Simulation summary

Formula	System	Method	Remark	Result
OH-terminated m-ZrO<sub>2</sub>(-111) (4.5 bridging OH nm⁻²)	Ga atom (bonded to 3 C, and to O of the surface) of intact adsorbed GaMe3, adsorbed at an areal density of 0.75/nm²	HSE06 ΔSCF on r2SCAN+rVV10 geometries	its lab check passed, but had no case like this; its calibration, in a metal, may not carry over; a bond of the surface opens	Ga 2p3/2 core-level binding energy (CLBE, from the surface's pre-adsorption vacuum level, aligned to one measured peak) 1120.69 eV
GaN(10-10) (clean surface)	surface Ga atom (bonded to 3 N, and to F of the adsorbate; 0.1 Å below the adsorbate-free surface's top heavy atom) beside intact adsorbed BF3, adsorbed at an areal density of 1.01/nm²	r2SCAN ΔSCF on r2SCAN+rVV10 geometries	its lab check passed, but had no case like this; partly dissociated, with a bond stretched by over 18%; its calibration, in a metal, may not carry over	Ga 2p3/2 core-level binding energy (CLBE, from the surface's pre-adsorption vacuum level, aligned to one measured peak) 1122.03 eV
clean β-Ga<sub>2</sub>O<sub>3</sub>(010) slab	surface Ga atom (bonded to 3 O, and to Cl of the adsorbate; 0.2 Å below the adsorbate-free surface's top heavy atom) beside intact adsorbed SiMe3Cl, adsorbed at an areal density of 0.73/nm²	r2SCAN ΔSCF on r2SCAN+rVV10 geometries	its lab check passed, but had no case like this; the surface is metastable, as it has a lower form; its calibration, in a metal, may not carry over; at best metastable, as a reacted form is lower	Ga 2p3/2 core-level binding energy (CLBE, from the surface's pre-adsorption vacuum level, aligned to one measured peak) 1123.35 eV
bare Rh(111)	Ga atom (in a molecule with no bond to the surface; bonded to 3 C) of intact adsorbed GaEt3, coverage 1.01 per nm²	PBEsol ΔSCF on r2SCAN+rVV10 geometries	its lab check passed, but had no case like this; its calibration, in a metal, may not carry over; at best metastable, as a reacted form is lower; a charge-transfer final state, so the main line may lie higher	Ga 2p3/2 binding energy (referenced to the Fermi level, calibrated to one measured line) 1116.92 eV
bare In0.5Ga0.5As(110)	surface Ga atom (bonded to 3 As, and to N of the adsorbate; 0.6 Å below the adsorbate-free surface's top heavy atom) beside intact adsorbed NH3, coverage 0.69 per nm²	PBEsol ΔSCF on r2SCAN+rVV10 geometries	its lab check passed, but had no case like this; the alloy is an ordered stand-in; its calibration, in a metal, may not carry over	Ga 2p3/2 core-level binding energy (CLBE, from the surface's pre-adsorption vacuum level, aligned to one measured peak) 1121.66 eV
amorphous InGaZnO<sub>4</sub> with 6.9 OH groups/nm²	surface Ga atom (bonded to 4 O; 4.7 Å below the adsorbate-free surface's top heavy atom) beside the adsorbed product of the step O-H* + O-AlCl2* → (O)2AlCl* + HCl (earlier: AlCl3 monomer binds at O-H and loses Cl as HCl), adsorbed at an areal density of 0.86/nm²	HSE06 ΔSCF on r2SCAN+rVV10 geometries	its lab check passed, but had no case like this; one small patch, and a learned potential made the glass; the surface is metastable, as it has a lower form; its calibration, in a metal, may not carry over; the product may have lower forms	Ga 2p3/2 core-level binding energy (CLBE, from the surface's pre-adsorption vacuum level, aligned to one measured peak) 1121.65 eV
β-Si<sub>3</sub>N<sub>4</sub>(0001) surface with 6.0 OH and 6.0 NH groups per nm²	Ga atom (bonded to 3 C, and to O of the surface) of intact adsorbed GaMe3, adsorbed at an areal density of 0.67/nm²	PBEsol ΔSCF on r2SCAN+rVV10 geometries	its lab check passed, but had no case like this; the surface is metastable, as it has a lower form; its calibration, in a metal, may not carry over	Ga 2p3/2 core-level binding energy (CLBE, from the surface's pre-adsorption vacuum level, aligned to one measured peak) 1121.86 eV
adsorbate-free Co (0001) facet	Ga atom (in ClGa; bonded to Cl, and to 3 Co of the surface) of reacted GaCl3 (split into ClGa (on Co) and 2 × Cl (on Co)), adsorbed at an areal density of 1.19/nm²	RPBE ΔSCF on r2SCAN+rVV10 geometries	its lab check passed, but had no case like this; its calibration, in a metal, may not carry over; other products may be lower	Ga 2p3/2 binding energy (referenced to the Fermi level, calibrated to one measured line) 1116.60 eV
bare TiN(100)	Ga atom (in C4H10Ga; bonded to 2 C, and to N and Ti of the surface) of the adsorbed product of the step GaEt3 → GaEt2* + Et*, coverage 0.86 per nm²	PBEsol ΔSCF on r2SCAN+rVV10 geometries	its lab check passed, but had no case like this; its calibration, in a metal, may not carry over; the product may have lower forms	Ga 2p3/2 binding energy (referenced to the Fermi level, calibrated to one measured line) 1116.19 eV
GaAs(110) (clean surface)	surface Ga atom (bonded to 3 As, and to O of the adsorbate; 0.5 Å below the adsorbate-free surface's top heavy atom) beside reacted H2O2 (split into H2O (on Ga) and O (on As and Ga)), adsorbed at an areal density of 0.74/nm²	r2SCAN ΔSCF on r2SCAN+rVV10 geometries	its lab check passed, but had no case like this; its calibration, in a metal, may not carry over; other products may be lower	Ga 2p3/2 core-level binding energy (CLBE, from the surface's pre-adsorption vacuum level, aligned to one measured peak) 1121.92 eV
hydroxylated rutile SnO<sub>2</sub>(110) with 4.7 terminal and 4.7 bridging OH per nm²	Ga atom (in C2H6Ga; bonded to 2 C, and to 2 O of the surface) of the adsorbed product of the step O-H* + GaMe3 → O-GaMe2* + CH4, adsorbed at an areal density of 0.78/nm²	r2SCAN ΔSCF on r2SCAN+rVV10 geometries	its lab check passed, but had no case like this; its calibration, in a metal, may not carry over; the product may have lower forms	Ga 2p3/2 core-level binding energy (CLBE, from the surface's pre-adsorption vacuum level, aligned to one measured peak) 1122.27 eV
hydroxylated α-cristobalite SiO<sub>2</sub>(101) (single silanols, 4.9 OH/nm²)	Ga atom (bonded to 3 C, and to O of the surface) of intact adsorbed Ga(tBu)3, adsorbed at an areal density of 0.61/nm²	PBEsol ΔSCF on r2SCAN+rVV10 geometries	its lab check passed, but had no case like this; its calibration, in a metal, may not carry over	Ga 2p3/2 core-level binding energy (CLBE, from the surface's pre-adsorption vacuum level, aligned to one measured peak) 1121.29 eV